Computed values

2H-molybdenum disulfide, point defect Cu_Mo, 25% Cu by r²SCAN+D3(BJ) => a-axis lattice constant 3.190 Å, lattice constant c 12.14 Å, average distance from the dopant site to its 6 nearest neighbors 2.298 Å, volume change per atom -0.357 %
FeMnAl₂ (space group P4/mmm), point defect Ru_Fe, 1 in 8 by r2SCAN (remark: doubtful: the cells may be in different spin or electronic states, so their differences needn't come from the stated change) => a-axis lattice constant 2.939 Å, lattice constant c 6.011 Å, average distance from the dopant site to its 8 nearest neighbors 2.543 Å, volume change per atom 4.292 %
LaScC (space group Pmmn) by r2SCAN => a-axis lattice constant 3.562 Å, cell length b 4.623 Å, lattice constant c 8.504 Å, ρ 4.646 g/cm³, mean distance to the closest neighbouring atom 2.395 Å, minimum interatomic distance 2.320 Å
Cd₅Hg₃S₄Se₄ (space group R3m), point defect As_Se (site 2 of 4), 1 in 12 by r2SCAN => a-axis lattice constant 4.248 Å, lattice constant c 83.73 Å, average distance from the dopant site to its 4 nearest neighbors 2.562 Å, volume change per atom -0.233 %
Ti₂Si₃ (space group P6₃/mmc) by r2SCAN => a-axis lattice constant 3.585 Å, lattice constant c 14.86 Å
Ba₂H₂O₂ClI (space group P3m1), point defect Se_Cl, 1 in 4 by r2SCAN => a-axis lattice constant 4.485 Å, lattice constant c 11.24 Å, average distance from the dopant site to its 13 nearest neighbors 3.407 Å, volume change per atom 1.281 %
NaSe (sodium diselenide) (space group P6₃/mmc), point defect As_Se, 1 in 16 by r2SCAN => a-axis lattice constant 4.660 Å, lattice constant c 10.78 Å, avg. dopant–NN distance 2.415 Å, volume change per atom 0.224 %
Cu (copper) (space group Fm3̄m), point defect As_Cu, 1 in 27 by r2SCAN => a-axis lattice constant 3.597 Å, average distance from the dopant site to its 12 nearest neighbors 2.574 Å, volume change per atom 1.622 %